GAM gives monoclinic TaNbAs4 (Cm) (under uniaxial strain of +3% in the [001] direction) a strain energy of 9.885 meV atom⁻¹ and a uniaxial tensile stress (negative in compression) of 6.077 GPa.

r²SCAN predicts that tetragonal TaFeIr2 (I-4m2) (lattice fixed to that of CrFeIr2) has a calculated bandgap energy of 0.0 eV.

HSE06 predicts that Zr2W2C3 (R-3m) has a volume per atom of 12 A^3/atom.

MS-PBEl predicts that CrB-type YGe has a volume per atom of 23 A^3/atom.

r²SCAN gives trigonal Ba2CaS3 (P-3m1) a volume per atom of 30 A^3/atom.

HSE06+BSE gives cubic CdHfF6 (Fm-3m) (lattice fixed to that of ZnHfF6) a binding energy of the first direct exciton of 2.500 eV, an energy of the lowest optically active exciton of 7.299 eV and a refractive index at 589 nm including excitonic effects of 1.516.

r²SCAN predicts that orthorhombic MgZn2S2Te (Imm2) (under uniaxial strain of -0.8% in the [100] direction) has a longest S–neighbour distance in the first coordination sphere of 2.453 Å and an average lateral strain of 0.221 %.

r2SCAN+D3(BJ)-ATM predicts that orthorhombic Lu3NbO7 (Cmcm) (remark: doubtful) has a CBM effective mass of 2.26 m0.

HSE12s gives AsTe2 (C2/m) a volume per atom of 29 A^3/atom.

GGA-PBEsol gives tetragonal Al2Ru (P4/mmm) (remark: without LO-TO splitting) a top zone-centre optical mode of 438 cm-1.

HSEsol predicts that tetragonal Ag2ZnGeTe4 (I-42m) (remark: doubtful) has a calculated bandgap energy of 0.3 eV.

r²SCAN predicts that Ni3Sn-type LaAl3 (P63/mmc) has a ρab (phonon-limited, 300 K) of 43.16 micro-ohm cm, a phonon-limited resistivity along the c axis at 300 K of 13.22 micro-ohm cm, a dimensionless electron–phonon coupling λel-ph of 0.288 and an electronic MFP λe (T = 300 K) of 10.15 nm.

LDA predicts that trigonal RbAgSnCl6 (P312) has a formation energy per atom of -1.2 eV/atom.

r²SCAN gives trigonal InGaAlN3 (P3m1) a min. optical phonon freq. at Γ (imag. as negative) of 96.44 cm-1, a lattice thermal conductivity (κxx + κyy + κzz)/3 at 300 K of 68.01 W/m·K, a 300 K lattice thermal conductivity (LTC) transverse to the c axis of 81.02 W/m·K, a κL along the c axis at 300 K of 41.98 W/m·K and a mean phonon thermal conductivity κph at 300 K, excluding phonon-isotope scattering of 69.87 W/m·K.

WC gives Cs2S2O5 (P1) (remark: doubtful: it includes the strain energy of another functional's geometry) a formation energy per atom of -1.6 eV/atom. When Cs2S2O5 (phase not stated) is measured, the formation enthalpy is -1521 kJ/mol (298 K).

GGA-PBEsol gives triclinic K4H4TeS3 (P1) a formation energy per atom of -0.6 eV/atom.